Simulation summary

CaLaZnIn (F-43m) | PBEsol | cell volume per atom 27 A^3/atom
RbN3 (P4/mmm, no. 123) | DD-RSH-CAM | calculated band gap 7.3 eV
Ti3Pd5 (P4/mmm, no. 123), under biaxial strain of -0.8% in the (110) plane | r2SCAN | ε⊥ (normal to the (110) plane) 0.637 %
Co2P2O7 (C2/m) | PET-OMat-S (machine-learned potential) (remark: without LO-TO splitting) | highest Γ-point phonon frequency 1083 cm-1
MoSi5Ge6 (P3m1, no. 156) | PBEsol+SOC | electronic DOS in a window of about ±0.4 eV centered on the Fermi energy 0.359 states/eV per atom
Rb2TeO4 (I4/mmm, no. 139) | HSE06 | calculated band gap 3.0 eV
ordered CdSnP1.5Sb0.5 (C2, no. 5), under biaxial strain of +1.5% in the (010) plane | HSE06 | calculated band gap 0.7 eV
Mn3Co4Pb (I4/mmm, no. 139) | PBEsol | lowest zone-centre optic mode frequency (negative when imaginary) 126.3 cm-1
SrCaAuSb (F-43m, no. 216), +1.5% [100] uniaxial strain | GW (G0W0@HSE06) | calculated direct gap Eg,dir 0.714 eV
LaRu2RhB2 (Cmmm, no. 65) | PBEsol | lowest zone-centre optic mode frequency (negative when imaginary) 74.10 cm-1 | λ 0.492 | mean free path of electrons at 300 K 5.367 nm
ScZr2Ga6 (P6/mmm, no. 191) | LAK | electronic DOS in a window of about ±0.2 eV centered on the Fermi energy 0.330 states/eV per atom
KAuSe2O8 (P-1, no. 2) | PBEsol | calculated band gap 2.2 eV